formula, system, theory, remark, reaction energy of the ligand's uptake [eV]
chlorinated m-HfO₂(-111) with 9.2 Cl/nm², "reaction Hf* + dmpe(g) → Hf(dmpe)* (dmpe = 1,2-bis(dimethylphosphino)ethane) at a top Hf atom (originally bonded to 4 O and 3 Cl), 1.31 nm² surface cell", ωB97M-V//r²SCAN+rVV10, not checked against measurements; includes the strain of a crowded layer; may include a rearrangement of the surface, -2.12
α-AlF₃(01-12) plus one AlF₃ unit, "reaction Al* + PEt3(g) → Al(PEt3)* at the added Al atom (originally bonded to 5 F), 1.92 nm² surface cell", HSE06-D3(BJ)//r²SCAN+rVV10, not checked against measurements; a state may be metastable, -1.19
fluorinated monoclinic ZrO₂(-111) surface at a F coverage of 18.0 nm⁻², "reaction Zr* + F* + CF3COOH(g) → Zr(CF3COO)* + HF(g) at a top Zr atom (originally bonded to 6 F; already out on the surface, 6.4 Å from its lattice site), surface: rebuilt, cell area: 1.33 nm²", HSE06-D3(BJ)//r²SCAN+rVV10, "not checked against measurements; a state may be metastable; the surface has many rebuilt forms, and lower ones may exist; the surface is metastable, as it has a lower form", -0.33
(-111) surface of β-ZrF₄, "reaction Zr(OCH3)3* + F* + CH3OH(g) → Zr(OCH3)4* + HF(g) at a top Zr atom (originally bonded to 6 F), 1.80 nm² surface cell", RPBE//r²SCAN+rVV10, not checked against measurements; a state may be metastable, 0.91
SnF₄ (001), "reaction Sn* + F* + Htfac(g) → Sn(tfac)* + HF(g) (tfac = trifluoroacetylacetonate) at a top Sn atom (originally bonded to 6 F), 1.65 nm² surface cell", HSE06-D3(BJ)//r²SCAN+rVV10, not checked against measurements, -0.18
NiCl2(10-14), "reaction Ni(CH3COO)* + Cl* + CH3COOH(g) → Ni(CH3COO)2* + HCl(g) at a top Ni atom (originally bonded to 5 Cl), 1.44 nm² cell", RPBE//r²SCAN+rVV10, not checked against measurements, 0.94
GaN(0001):F (3 F per 4 top Ga), "reaction GaBr2* + F* + HBr(g) → GaBr3* + HF(g) at a top Ga atom (originally bonded to 3 N and 3 F), 1.40 nm² surface cell", r²SCAN+rVV10, not checked against measurements; a state may be metastable; the polar slab has an unscreened field, -0.49
(100)-oriented CaO with a clean surface, "reaction CaCl2(NH3)* + NH3(g) → CaCl2(NH3)2* at a top Ca atom (originally bonded to 5 O), 1.37 nm² surface cell", RPBE//r²SCAN+rVV10, not checked against measurements; a state may be metastable, -0.15